Compound	Case	Theory	Remark	Result
antipolar Pbca HfO<sub>2</sub> (100) slab in vacuum (6 cation layers)	HF adsorbed on both surfaces at 1 per 26 Å² each, indexed to lattice parameters 10.0, 5.2 and 5.0 Å	r2SCAN+rVV10	not checked against measurements	separation of cation layers 1 and 2 (layer 1 outermost, mean of the two faces) 2.295 Å; separation of cation layers 2 and 3 (layer 1 outermost, mean of the two faces) 2.690 Å; separation of cation layers 3 and 4 (layer 1 outermost, mean of the two faces) 2.298 Å
free-standing (010) slab of polar orthorhombic (Pca21) ZrO<sub>2</sub> with 6 cation layers	biaxially strained by +3%, bare surfaces, polar axis [001]	r2SCAN+rVV10	not checked against measurements; it may have no barrier to the lower form; only metastable	separation of cation layers 1 and 2 (layer 1 outermost, mean of the two faces) 2.193 Å; separation of cation layers 2 and 3 (layer 1 outermost, mean of the two faces) 2.663 Å; separation of cation layers 3 and 4 (layer 1 outermost, mean of the two faces) 2.267 Å
free-standing (111) slab of polar orthorhombic (Pca21) Hf<sub>0.5</sub>Zr<sub>0.5</sub>O<sub>2</sub> with 5 cation layers	polar axis c, Hf and Zr in alternate planes, at -3% biaxial strain, with 1 × (OH⁻ added on the positive face and H⁺ added on the negative face) per 43 Å² cell	r2SCAN+rVV10	not checked against measurements	interlayer separation Δz between cation planes 1 and 2 (plane 1 at the positive polar surface) 3.028 Å; interlayer separation Δz between cation planes 2 and 3 (plane 1 at the positive polar surface) 3.015 Å; interlayer separation Δz between cation planes 3 and 4 (plane 1 at the positive polar surface) 3.028 Å; interlayer separation Δz between cation planes 4 and 5 (plane 1 at the positive polar surface) 3.021 Å